{"formula": "ZrTi2N2O", "sg": "I4mm", "case": "+1.5% biaxial strain in the (100) plane", "xc": "r2SCAN meta-GGA", "volume [Å³/atom]": 10.7}
{"formula": "In₆LaNi₇", "sg": "Ibam", "xc": "DFT (PBE)", "formation energy [eV/atom]": -0.23}
{"formula": "sulvanite-type Cu₃Se₄Ta", "sg": "P4̄3m", "xc": "r2SCAN meta-GGA", "lowest optical phonon at the zone centre (negative if imaginary) [cm⁻¹]": 74.66, "mean electronic relative permittivity": 6.580, "long-wavelength refractive index (mean over directions)": 2.565, "birefringence (extraordinary less ordinary index)": 0.000}
{"formula": "AgLaOTe", "sg": "P3m1", "xc": "DFT (PBE)", "lowest optical phonon at the zone centre (negative if imaginary) [cm⁻¹]": 47.52}
{"formula": "TiO2-II", "sg": "Pbcn", "case": "-1.5% uniaxial strain along [001]", "expt.": "unstrained TiO2 (rutile, P42/mnm): highest zone-centre phonon 826 cm⁻¹ (single crystal, B2g mode)", "xc": "GFN1-xTB (tight binding)", "remark": "without LO-TO splitting", "highest zone-center phonon [cm-1]": 709}
{"formula": "VMoN2", "sg": "P-6m2", "xc": "PET-OMat-S (machine-learned potential)", "formation energy [eV/atom]": -0.71}
{"formula": "AgEu₃NiPd", "sg": "P2₁/m", "xc": "PBE+U", "largest spin moment on one atom [μB]": 6.770}
{"formula": "h-BN-type MgO", "xc": "DFT (PBE)", "remark": "doubtful: it includes the strain energy of another functional's geometry", "energy relative to the rocksalt structure [meV/atom]": 38.64}
{"formula": "zircon-type HfO₄Si", "case": "[100] axis strained by +3.6%, remaining dimensions unchanged", "xc": "DFT (PBE)", "hole mass (harmonic mean over directions) [m_e]": 2.364, "energy relative to the unstrained cell [meV/atom]": 15.57, "uniaxial stress, positive in tension [GPa]": 11.68}
{"formula": "Co2AgCu", "sg": "P-6m2", "xc": "EAM (force field)", "bulk modulus [GPa]": 141}
{"formula": "HfLaNO₂", "sg": "Pmma", "xc": "DFT (PBEsol)", "remark": "doubtful: it includes the strain energy of another functional's geometry", "formation energy [eV/atom]": -2.85}
{"formula": "ordered Sn₀.₂₅Si₀.₂₅Ge₀.₅", "sg": "P4̄m2", "case": "[100] axis strained by -3%, remaining dimensions unchanged", "xc": "DFT-LDA", "energy relative to the unstrained cell [meV/atom]": 9.623, "uniaxial stress, positive in tension [GPa]": -4.187}